DFT results

r²SCAN gives Ba2Ag (space group R-3m) a ratio of the second-greatest to the greatest of the three principal plasma energies of 1, a share of sunlight that a flat surface absorbs of 44 %, a plasmonic quality −ε1/ε2 at 1064 nm of 0.11, a reflectance at 1064 nm of 58 % and a contrast of the reflectance between polarisations at 1064 nm of 3 points.

r²SCAN gives Sc4Si3 (space group I-43d, no. 220) (remark: only rough, in a semimetal) a ratio of the second-greatest to the greatest of the three principal plasma energies of 1.

r²SCAN gives CaBi2 (space group Cmcm, no. 63) a ratio of the second-greatest to the greatest of the three principal plasma energies of 0.91, a share of sunlight that a flat surface absorbs of 34 %, a transmittance of daylight through a film 10 nm thick of 26 %, a plasmonic quality −ε1/ε2 at 633 nm of 0.36, a reflectance at 633 nm of 63 % and a contrast of the reflectance between polarisations at 633 nm of 13 points.

r²SCAN predicts that U2Fe2C3 (space group C2/m, no. 12) (remark: only rough, in a semimetal) has a ratio of the second-greatest to the greatest of the three principal plasma energies of 0.64.

r²SCAN gives Li5Tl2 (space group R-3m, no. 166) a ratio of the second-greatest to the greatest of the three principal plasma energies of 0.98, a share of sunlight that a flat surface absorbs of 30 %, a transmittance of daylight through a film 10 nm thick of 51 %, a plasmonic quality −ε1/ε2 at 800 nm of 1.62, a reflectance at 800 nm of 79 % and a contrast of the reflectance between polarisations at 800 nm of 5 points.

r²SCAN predicts that Pd3PtAl4 (space group I4/mmm) has a ratio of the second-greatest to the greatest of the three principal plasma energies of 1, a share of sunlight that a flat surface absorbs of 27 %, a transmittance of daylight through a film 10 nm thick of 67 %, a plasmonic quality −ε1/ε2 at 800 nm of 6.18, a reflectance at 800 nm of 93 % and a contrast of the reflectance between polarisations at 800 nm of 1 points.

r²SCAN+rVV10 gives ZnIn22SnO32 (space group R3m) a ratio of the second-greatest to the greatest of the three principal plasma energies of 0.89, a share of sunlight that a flat surface absorbs of 74 %, a transmittance of daylight through a film 200 nm thick of 9 %, a plasmonic quality −ε1/ε2 at 555 nm of 0.00, a reflectance at 555 nm of 7 % and a contrast of the reflectance between polarisations at 555 nm of 0 points.

r²SCAN predicts that In2Pb2Bi2Te (space group R-3m) has a ratio of the second-greatest to the greatest of the three principal plasma energies of 1, a share of sunlight that a flat surface absorbs of 28 %, a transmittance of daylight through a film 10 nm thick of 11 %, a plasmonic quality −ε1/ε2 at 350 nm of 2.14, a reflectance at 350 nm of 79 % and a contrast of the reflectance between polarisations at 350 nm of 0 points.